First-principles data

Compound & Symmetry & Case & Theory & Computed band gap [eV] \\
\hline
HfW & Pm$\bar{3}$m & (110) face, slab thickness = 7.0 Å & PBE & 0.00 \\